zinc-blende beryllia(1 1 0), 8.1 Å thin film
functional: LDA
surface energy: 1.87 J/m²

RhNaF6(0 0 1) [Fm-3m, no. 225], 8.3 Å thin film
functional: r2SCAN+rVV10
remark: doubtful: it includes the strain energy of another functional's geometry
surface energy: 0.09 J/m²

GaInAsSb(1 1 0) [P222_1, no. 17], 17.3 Å thin film
functional: HSE12+SOC
remark: doubtful: it includes the strain energy of another functional's geometry
surface energy: 0.48 J/m²

Mo4WNb2(1 0 0) [Fmm2, no. 42], 4.7 Å thin film
functional: r²SCAN
surface energy: 3.26 J/m²

Pd4Cu3In2 [C2/m], (010) surface, 6.0 Å film
functional: GGA-PBEsol
surface energy: 1.49 J/m²

Ti3Ni2 [P4/mmm], (110) surface, 6.3 Å film
functional: AM05
remark: doubtful: it includes the strain energy of another functional's geometry
surface energy: 2.08 J/m²

CuYSi3(1 1 0) [P2/m, no. 10], 8.4 Å thin film
functional: OFR2
remark: doubtful: it includes the strain energy of another functional's geometry
surface energy: 1.05 J/m²

InCuY4(0 1 0) [P2_1/m, no. 11], 10.4 Å thin film
functional: HSE
remark: doubtful: it includes the strain energy of another functional's geometry
surface energy: 1.18 J/m²

AgAuPdSc(1 0 0) [I-4m2, no. 119], 4.0 Å thin film
functional: r2SCAN+D3(BJ)
surface energy: 1.67 J/m²

Cu9Ag(1 0 1) [P4/mmm, no. 123], 10.2 Å thin film
functional: GGA-PBEsol
surface energy: 1.75 J/m²

CoNiB [Fdd2], (010) surface, 9.2 Å film
functional: r²SCAN
remark: doubtful: it includes the strain energy of another functional's geometry
surface energy: 2.54 J/m²

Au2Nb(10-10) [P6/mmm, no. 191], 4.0 Å thin film
functional: GGA-PBEsol
surface energy: 1.98 J/m²

TlKCl2(1 1 0) [Fm-3m, no. 225], 10.6 Å thin film
functional: PET-OMat-S (machine-learned potential)
surface energy: 0.13 J/m²

Al2AuMg8(0 0 1) [Immm, no. 71], 21.4 Å thin film
functional: GGA-PBEsol
surface energy: 0.78 J/m²

AuYbSb(10-10) [P6_3mc, no. 186], 8.1 Å thin film
functional: r²SCAN
surface energy: 0.93 J/m²

Mn3Fe2Co2 [R-3m], (0001) surface, 13.9 Å film
functional: GGA-PBEsol
surface energy: 2.60 J/m²

TaSiP [P4/nmm], (100) surface, 10.2 Å film
functional: PET-OMat-S (machine-learned potential)
surface energy: 2.02 J/m²

Ta3V2Mo3 [Immm], (010) surface, 11.2 Å film
functional: HSE
remark: doubtful: it includes the strain energy of another functional's geometry
surface energy: 2.95 J/m²

AgRbF2(10-10) [R-3m, no. 166], 4.7 Å thin film
functional: PET-OMat-S (machine-learned potential)
surface energy: 0.28 J/m²

Ti5O2(0 0 1) [C2/c, no. 15], 5.4 Å thin film
functional: HSE
remark: doubtful: it includes the strain energy of another functional's geometry
surface energy: 2.12 J/m²

Ag2NaCl3(1 0 0) [I4/mmm, no. 139], 3.9 Å thin film
functional: GGA-PBEsol
surface energy: 0.29 J/m²

GaTa4GeC2(11-20) [P-6m2, no. 187], 7.9 Å thin film
functional: SevenNet-l3i5 (machine-learned potential)
surface energy: 2.10 J/m²

Rh4Cu [R-3m], (10-11) surface, 4.6 Å film
functional: HSE
remark: doubtful: it includes the strain energy of another functional's geometry
surface energy: 2.35 J/m²

PdSrSb(1 0 0) [I4_1md, no. 109], 9.0 Å thin film
functional: r²SCAN
surface energy: 0.92 J/m²

RhHf3S6(11-20) [R-3, no. 148], 12.1 Å thin film
functional: HSE03
remark: doubtful: it includes the strain energy of another functional's geometry
surface energy: 0.55 J/m²

Ga2Ni2Sr(1 0 0) [P4/nmm, no. 129], 6.3 Å thin film
functional: GGA-PBEsol
surface energy: 1.11 J/m²

PbZrO4(1 1 0) [I4_1/a, no. 88], 3.7 Å thin film
functional: MACE-MPA-0 (machine-learned potential)
surface energy: 0.68 J/m²

Zr3C(11-20) [R-3m, no. 166], 9.7 Å thin film
functional: PET-MAD-S 1.6 (machine-learned potential)
surface energy: 2.17 J/m²

magnesium telluride(0 1 0) [Pmmn, no. 59], 21.0 Å thin film
functional: GGA-PBEsol
surface energy: 0.26 J/m²

PtRhSr4(0 0 1) [C2/c, no. 15], 8.3 Å thin film
functional: GGA-PBEsol
surface energy: 0.69 J/m²

diindium tritelluride(0001) [R-3c, no. 167], 6.7 Å thin film
functional: GGA-PBEsol
surface energy: 0.15 J/m²

Ga2Zn2Sc(1 0 0) [I4/mmm, no. 139], 5.9 Å thin film
functional: WC
remark: doubtful: it includes the strain energy of another functional's geometry
surface energy: 1.38 J/m²